## Cl2 Se2 Th1 (C2/m), free-standing 2D crystal, 2-layer
r2SCAN+D3(BJ) results
remark: doubtful
hole conductivity effective mass (directional harmonic mean): 4.540 m_e